Calculated properties

Q: What does PBEsol give for In<sub>3</sub>GaSb<sub>3</sub>P [Pm, #6]?
A: The density is 5.481 g/cm^3, the average nearest-neighbour interatomic distance is 2.620 Å, the a is 7.651 Å, the lattice parameter b is 4.425 Å, the unit-cell edge length c is 7.691 Å and the lattice parameter β (conventional cell) is 109.5 °.

Q: What does PBE give for an In substitutional on Si in Co<sub>2</sub>HfSi<sub>2</sub> [I4/mmm, #139] (10% In doping)?
A: The near-Fermi-level density of states (DOS, window half-width ≈ 0.4 eV) is 0.610 states/eV per atom.

Q: What does HSE03 give for a neutral O vacancy (3-fold site) in SnSiO4 [Cmmm] (24-atom cell)?
A: The calculated max. energy gap near E<sub>F</sub> is 3.313 eV and the calculated energy gap between occupied and unoccupied states is 3.313 eV.

Q: What does PET-OMat-S (machine-learned potential) give for a neutral native Sb interstitial in BaPtSb [P-6m2, #187] (24-atom cell, chemical potentials of the pure elements)?
A: The defect formation energy is 1.4 eV.

Task: estimate the PBEsol result for Y<sub>3</sub>ScIn<sub>2</sub>N<sub>6</sub> [Pmmm, #47].
Answer: E<sub>form</sub> -1.2 eV atom⁻¹

Q: What does vdW-DF-cx give for the (100) NbW<sub>2</sub> surface [Fmmm, #69] (4.8-Å-thick slab)?
A: The near-Fermi-level density of states (DOS, window half-width ≈ 0.2 eV) is 1.399 states/eV per atom.

Task: estimate the PBEsol result for Al substituting for Co in FeCoPtNi [Pmmm] (1 in 8) (remark: doubtful).
Answer: net spin magnetic moment per cell 42.06 μB

Q: What does PET-OMat-S+D3(BJ) (machine-learned potential) give for the (100) surface of IrCoSi2 [P21] (9.2 Å film)?
A: The E<sub>surf</sub> is 2.8 J/m2.

Task: estimate the mBJ result for Bi substituting for Mg in KMgAs [Pmmn] (under -3% of biaxial strain in the (100) plane (on the ordered crystal's own axes), 1 in 8).
Answer: net spin magnetic moment per cell 1 μB and maximum spin magnetic moment on a single atom 0.313 μB

Task: estimate the PBEsol result for K<sub>4</sub>Na<sub>2</sub>MnCl<sub>8</sub> [I4/mmm, #139].
Answer: bulk modulus K 19 GPa

Q: What does PBEsol give for the (010) surface of HfTiGe2 [Amm2] (5.7 Å film)?
A: The WF is 4.1 eV.

Task: estimate the PBE result for the (001) AuCuSn<sub>2</sub> surface [Pnnm, #58] (8.7-Å-thick slab).
Answer: near-Fermi-level density of states (DOS, window half-width ≈ 0.2 eV) 0.377 states/eV per atom

Task: estimate the PBE+D3(BJ) result for a P substitutional on S (site 4 of 4) in NbWMo<sub>2</sub>S<sub>8</sub> [Pmm2, #25] (1/16 substitution).
Answer: near-Fermi-level density of states (DOS, window half-width ≈ 0.4 eV) 0.290 states/eV per atom

Task: estimate the PBE result for the (110) surface of gamma-CuBr [F-43m] (8.1 Å film).
Answer: E<sub>surf</sub> 0.0 J/m2

Q: What does PBE give for Bi substituting for Se (next to 3 W) in WMoSe2S2 [P3m1] (1 in 8) (remark: doubtful: the moment doesn't fit the electron count, so bands are partly filled on this k-mesh)?
A: The net spin magnetic moment per cell is 0.622 μB and the maximum spin magnetic moment on a single atom is 0.177 μB.

Q: What does r2SCAN give for a Pb substitutional on In (site 2 of 2) in ordered In<sub>0.6</sub>Al<sub>0.4</sub>As [Cm, #8] (1/9 substitution)?
A: The a is 7.274 Å, the lattice parameter b is 21.21 Å, the unit-cell edge length c is 4.196 Å, the mean distance between the dopant and its 4 nearest neighbours is 2.775 Å and the atomic volume change ΔΩ/Ω<sub>0</sub> is 1.593 %.

Task: estimate the LDA result for an isolated sheet of InGaSeTe (remark: doubtful).
Answer: valence band maximum below the vacuum level 5.6 eV

Task: estimate the MACE-MPA-0 (machine-learned potential) result for Y<sub>2</sub>Sc<sub>2</sub>InGaN<sub>6</sub> [C2, #5].
Answer: bulk modulus K 135 GPa

Q: What does PBE+D3 give for the (11-20) GaBAsSb surface [R3m, #160] (3.8-Å-thick slab) (remark: doubtful: it includes the strain energy of another functional's geometry)?
A: The E<sub>surf</sub> is 0.7 J/m2.

Task: estimate the LDA result for substitutional Pt in face-centered cubic palladium (1/27 substitution) (remark: doubtful: the average over energy may be far from the value at the Fermi level itself, and can even change the other way).
Answer: near-Fermi-level density of states (DOS, window half-width ≈ 0.4 eV) 1.645 states/eV per atom

Task: estimate the AM05 result for ordered Si<sub>0.5</sub>Sn<sub>0.5</sub> [Fm-3m, #225].
Answer: calculated band gap E<sub>g</sub> 0.0 eV

Task: estimate the PBEsol result for a Sb substitutional on Nb (site 1 of 2) in ordered Ta<sub>0.25</sub>Nb<sub>0.75</sub>Se<sub>2</sub> [P2/m, #10] (1/6 substitution).
Answer: substitution energy 2.1 eV

Q: What does PBEsol give for a neutral Al vacancy (next to 6 Al, 3 Nb and 3 Ti) in TiNb2AlC2 [P3m1] (48-atom cell)?
A: The near-Fermi-level density of states (DOS, window half-width ≈ 0.4 eV) is 0.435 states/eV per atom.

Q: What does LDA give for the (001) face of Mn (manganese metal) [Fm-3m, #225] (10.5-Å-thick slab) (remark: doubtful: it includes the strain energy of another functional's geometry)?
A: The E<sub>surf</sub> is 3.9 J/m2.

Q: What does LDA give for the (100) arsenopyrite iron sulfarsenide surface (15.6-Å-thick slab) (remark: doubtful)?
A: The valence band maximum below the vacuum level is 5.1 eV.

Q: What does HSE06@PBE give for the (001) SrCaSi surface [Pnma, #62] (18.0-Å-thick slab)?
A: The electron affinity χ is 2.0 eV.

Task: estimate the SevenNet-l3i5+D3(BJ) (machine-learned potential) result for BiGaO3 [R3c].
Answer: cell volume per atom 12 Å3/atom

Task: estimate the PET-OMat-S (machine-learned potential) result for the (11-20) ordered GeS<sub>0.5</sub>Te<sub>0.5</sub> surface [R3m, #160] (10.0-Å-thick slab).
Answer: E<sub>surf</sub> 0.3 J/m2

Task: estimate the r2SCAN+D3(BJ) result for an isolated sheet of 2H-WSSe [P6<sub>3</sub>mc, #186] (N = 2 layers).
Answer: cleavage energy E<sub>cl</sub> 0.5 J/m2

Task: estimate the PBE+D3 result for the (11-20) Ga<sub>2</sub>NAs surface [R3m, #160] (7.1-Å-thick slab).
Answer: calculated band gap E<sub>g</sub> 0.5 eV

Task: estimate the r2SCAN result for Sn2SiGeO8 [P1].
Answer: E<sub>form</sub> -1.9 eV atom⁻¹

Q: What does HSE06@PBE give for a sheet of B2O3 [R-3c] (2 layers)?
A: The calculated band gap E<sub>g</sub> is 7.1 eV.
In the lab, bulk B2O3 (α, hexagonal, P3121) shows a band gap of 9.0 eV.